* BaNiF$_{4}$ in Cmc2$_{1}$: PBE+U ΔH$_{f}$ -3.29 eV atom⁻¹
* WTiV2S8 in C2/m: DFT-PBE ΔH$_{f}$ -0.75 eV atom⁻¹
* Ba$_{3}$ZrPb$_{2}$O$_{9}$ in P4/mmm: DFT-PBE ΔH$_{f}$ -2.23 eV atom⁻¹
* Fe$_{3}$Co$_{2}$Pd in P4/mmm: DFT-PBEsol ΔH$_{f}$ -0.02 eV atom⁻¹
* Pt$_{2}$Bi$_{3}$ in P6$_{3}$/mmc: DFT-PBEsol ΔH$_{f}$ -0.22 eV atom⁻¹
* ordered Ga$_{0.5}$Al$_{0.5}$P in R3m: PET-MAD-S 1.6 (machine-learned potential) ΔH$_{f}$ -0.63 eV atom⁻¹
* HgTiPt$_{2}$ in Fm-3m: DFT-PBE ΔH$_{f}$ -0.41 eV atom⁻¹
* ZrMoN2 in P4/mmm: DFT-r2SCAN ΔH$_{f}$ -1.04 eV atom⁻¹
* Sn2GeTe3 in P-3m1: DFT-PBE ΔH$_{f}$ -0.21 eV atom⁻¹
* LiTlSnAs2 in P-4m2: MACE-MPA-0 (machine-learned potential) ΔH$_{f}$ -0.17 eV atom⁻¹
* Cr2NCl in P3m1: PET-OMat-S (machine-learned potential) ΔH$_{f}$ -0.40 eV atom⁻¹
* AgInSTe in C2, C2 order: DFT-r2SCAN (remark: doubtful: it includes the strain energy of another functional's geometry) ΔH$_{f}$ -0.45 eV atom⁻¹
* ordered Sn$_{0.25}$Ge$_{0.75}$S$_{0.5}$Se$_{0.5}$ in Pm: DFT-r2SCAN (remark: doubtful: it includes the strain energy of another functional's geometry) ΔH$_{f}$ -0.28 eV atom⁻¹
* ordered In$_{0.6}$Al$_{0.4}$As$_{0.4}$Sb$_{0.6}$ in Imm2: DFT-r2SCAN (remark: doubtful: it includes the strain energy of another functional's geometry) ΔH$_{f}$ -0.29 eV atom⁻¹
* ScTaSiGe in Pmc2$_{1}$: DFT-PBEsol ΔH$_{f}$ -0.61 eV atom⁻¹
* ZrHfSi2 in P21/m: DFT-PBEsol ΔH$_{f}$ -0.96 eV atom⁻¹